{"compound": "a 5-atom Ir cluster on bare rutile TiO2(110)", "system": "lowest form found, unreacted with the surface", "method": "rev-vdW-DF2", "remark": "the same calculation in r2SCAN+rVV10 missed its lab check; depends on the slab's thickness", "E_b/n relative to isolated adatoms (positive = attractive) [eV]": 2.39, "single-atom removal energy, referenced to an isolated adatom on the surface [eV]": 3.05, "E_form per atom (vs. bulk metal) [eV]": 2.49, "energy released per atom on forming the adsorbed cluster from free gas-phase atoms (positive if exothermic) [eV]": 5.22, "fragmentation energy, N → 3 + 2 atoms, both fragments adsorbed [eV]": 3.94}
{"compound": "gas-phase reaction Li(OH) → Li + OH", "method": "a collision-limit estimate on CCSD(T)//PBE0-D3(BJ)", "remark": "not checked against measurements", "log10 of an upper bound on the high-pressure rate constant in s⁻¹ at 200 °C": -31.3, "log10 of an upper bound on the high-pressure rate constant in s⁻¹ at 300 °C": -23.1, "log10 of an upper bound on the high-pressure rate constant in s⁻¹ at 400 °C": -17.3}
{"compound": "a free-standing (001) film of 6 cation layers cut from polar orthorhombic (Pca21) ZrO2", "system": "polar axis c, 1×2 cell, with 2 × (OH⁻ added on the positive face and H⁺ added on the negative face) per 53 Å² cell", "method": "HSE06 on r2SCAN+rVV10 geometries", "remark": "not checked against measurements; sensitive to the arrangement of H", "E_vac at the face with positive polarisation charge referenced to E_vac at the face with negative polarisation charge [eV]": 1.01}
{"compound": "interstitial C at the metastable form of the coincidence interface of Si-terminated NiSi2(111) with O-terminated α-quartz SiO2(0001)", "system": "one impurity atom per 0.88 nm², near-coincidence match of 7:4 surface cells, in-plane rotation 19.1°, misfit accommodated by straining SiO2 2.4% and 2.4%", "method": "PBEsol", "remark": "the same calculation in r2SCAN missed its lab check; an idealized interface, with no sites tried inside the SiO2; the partner has distorted; the clean interface may be only metastable; the conductor would break within itself first; the fracture surfaces are metastable; the bare oxygen-rich face may have a lower form", "Rice-Wang change in work of separation per solute atom, solute on the NiSi2 fracture surface (negative if embrittling) [eV]": -0.26}
{"compound": "reaction ScCl* → Sc* + Cl* on Al/Sc-terminated Al3Sc(111) precovered with 13.8 Al per nm²", "system": "surface cell area 1.16 nm²", "method": "rev-vdW-DF2", "Sc-Cl bond length in the transition state (breaking bond) [Å]": 5.22, "ν‡ (magnitude of the imaginary frequency, fixed slab) [cm-1]": 22, "net Bader charge on the adsorbate in the activated complex [e]": 0.14, "change in forward activation energy on including zero-point energy [eV]": -0.01}
{"compound": "wurtzite AlN", "system": "H-N pair (H_i–N_i), charge -2, Cs symmetry, local vibrational mode: the highest of 4", "method": "PBEsol at r2SCAN's lattice", "vibrational wavenumber in the harmonic approximation using a cell with 72 sites and a single k point [cm-1]": 1771}
{"compound": "amorphous In-Ga-O with In:Ga = 1:5", "system": "O atom (of a hydroxyl; neighbours Ga at 1.89 Å (which has 4 O), Ga at 2.00 Å (5 O); H at 0.967 Å; 0.97 Å from the defect) at interstitial H (charge +1; as a hydroxyl; nearest metals Ga at 2.5 Å, Ga at 2.5 Å, Ga at 2.7 Å, Ga at 2.8 Å and Ga at 3.1 Å)", "method": "HSE06 ΔSCF on r2SCAN geometries", "remark": "a learned potential made the glass; without the cell's charged background, about 0.2 eV higher per unit of positive charge", "ΔBE(O 1s) relative to the O mean in the defect-free film [eV]": 1.73}
{"compound": "an extra Co atom in amorphous SiO2", "system": "charge +1, mean over cells' lowest sites", "method": "r²SCAN", "remark": "this method missed its lab check; a learned potential made the glass", "shortest interatomic distance from Co [Å]": 2.08}
{"compound": "bare Ru(0001)", "system": "reaction MoO2Cl2 → MoO2Cl* + Cl* at a full inhibitor layer of acetic acid (bound by AcOH → C2H3O2* + ½ H2; 7.6 per nm²), 1.57 nm² cell, gas at 10 Pa", "method": "transition-state theory on r2SCAN+rVV10", "remark": "not checked against measurements; the inhibitors move aside, over an unknown barrier; with estimated vibrations", "log k_b (base 10, backward reaction, s⁻¹) at 400 °C": 8.7}
{"compound": "InGaZnO4 (amorphous, quench rate = 270 K/ps)", "system": "In atom (bonded to 5 O at 2.03 to 2.48 Å), defect-free quenched configuration #8", "method": "HSE06 on r2SCAN geometries", "remark": "such values missed their lab check, which had only other elements; a learned potential made the glass", "QCC C_Q for In-115 [MHz]": -237}
{"compound": "α-cristobalite SiO2(101) surface with 4.9 single silanol groups per nm²", "system": "Si atom (in C3H11HfO3Si; bonded to O and 3 C) of the adsorbed product of the step Hf-O-H* + SiMe3(NMe2) → Hf-O-SiMe3* + HNMe2 (earlier: HfCl4 binds at O-H and loses Cl as HCl, then H2O replaces the grafted group's Cl with OH, releasing HCl (three times)), surface coverage 0.61 nm⁻²", "method": "HSE06 ΔSCF on r2SCAN+rVV10 geometries", "remark": "not checked against measurements; the product may have lower forms", "Si 2p3/2 BE shift relative to gas-phase TMSDMA (Si bonded to N and 3 C) [eV]": 0.27}
{"compound": "single hydrogen atom at an oxygen vacancy site in amorphous In-Ga-Zn oxide, cation ratio In:Ga:Zn = 3:1:2", "system": "site-averaged value", "method": "DD-PBE0 + transition-state theory with r2SCAN prefactors", "remark": "a learned potential made the glass; not checked against measurements; in r2SCAN it would probably ionise first at some sites", "log10 rate constant (s⁻¹) at 100 °C for transfer of H from metal to oxygen forming OH, lowest-barrier path, charge state +1": -3.0, "log10 rate constant (s⁻¹) at 250 °C for transfer of H from metal to oxygen forming OH, lowest-barrier path, charge state +1": 1.6, "log10 rate constant (s⁻¹) at 400 °C for transfer of H from metal to oxygen forming OH, lowest-barrier path, charge state +1": 4.3}
{"compound": "atomic Co adsorbed on Si-terminated CoSi2(111) precovered with 16.1 Si per nm²", "system": "surface cell area 1.12 nm²", "method": "rev-vdW-DF2", "remark": "this method missed its lab check on clean surfaces", "formation energy, Co(s) reference [eV]": 0.42, "change in adsorption energy relative to the clean surface (positive = weaker binding) [eV]": 0.66}
{"compound": "gas-phase reaction CFCl3 → CFCl2 + Cl", "method": "a collision-limit estimate on CCSD(T)//PBE0-D3(BJ)", "remark": "not checked against measurements", "log10 of an upper bound on the high-pressure rate constant in s⁻¹ at 200 °C": -16.2, "log10 of an upper bound on the high-pressure rate constant in s⁻¹ at 300 °C": -10.3, "log10 of an upper bound on the high-pressure rate constant in s⁻¹ at 400 °C": -6.2}
{"compound": "Si32P4O74 model of phosphosilicate glass with one phosphorus atom per eight silicon atoms", "system": "reaction Si-O + NH3 → Si-NH2 + H-O of one molecule with one Si-O bond, for one representative 1.6 Å Si–O bond, attacked Si coordinated by 4 O, leaving O by 2 Si, Si–O–Si angle 161°", "method": "PBE0-D3(BJ) on r2SCAN+rVV10 geometries", "remark": "the glass is a bond-switching model", "calculated gamma-point energy gap of the simulation cell before exposure to the molecule [eV]": 7.93, "calculated Γ-point electronic gap of the cell in the initial state (molecule in place, not yet reacted) [eV]": 6.26}
{"compound": "solid In(C11H24N3)3 (C11H24N3 has SMILES CCN(CC)C(=NC(C)C)[N-]C(C)C)", "system": "crystalline molecular solid, C2/c symmetry, primitive-cell Z = 2", "method": "PBE0-D4//rev-vdW-DF2", "remark": "the same calculation in rev-vdW-DF2 missed its lab check on differences between like compounds", "static energy of sublimation ΔE_sub, phonons and molecular vibrations excluded [kJ mol⁻¹]": 131.3, "enthalpy of sublimation at 298 K, estimated as the static sublimation energy minus 2RT [kJ mol⁻¹]": 126.3, "D4 dispersion contribution to the static sublimation energy [kJ mol⁻¹]": 165.0}